First-principles data

At the HSE06 level, AgGa₃As₂S₂ (No. 115) shows a calculated band gap of 1.2 eV.

According to r2SCAN, AlTi₃Si₃O₁₂N (No. 146) has a calculated band gap of 3.2 eV.

At the r2SCAN level, NaNpSbO6 (P312) shows a calculated band gap of 1.7 eV.

At the HSE06 level, KCoIr₂Te₈ (No. 2) shows a calculated band gap of 0.3 eV.

According to HSE06, GaAl4As5 (I-4) has a calculated band gap of 2.1 eV.

At the G0W0 with spin-orbit coupling level, Ca3Al2Ge3O12 (Ia-3d) shows a calculated band gap of 6.8 eV. When it is measured, the optical gap is 6.0 eV (garnet, approximate, absorption edge near 210 nm, diffuse reflectance).

At the HSE06 level, WFe₇Al₁₂Si₁₀ (No. 146) shows a calculated band gap of 0.0 eV.

At the DD-RSH-CAM with spin-orbit coupling level, defect chalcopyrite CdGa2Te4 (I-4) shows a calculated band gap of 1.9 eV.

At the vdW-DF3-opt2 level, GeTa₂SbS₄ (No. 164) shows a calculated band gap of 0.0 eV.

At the r2SCAN level, CaPr₂YZn₂ (No. 11) (remark: 4f levels left out) shows a calculated band gap of 0.0 eV.

At the DD-r2SCANH with spin-orbit coupling level, GaO (gallium(II) oxide) (No. 61) shows a calculated band gap of 4.1 eV.

According to HSE06, GeSi2N4 (Cc) has a calculated band gap of 5.2 eV.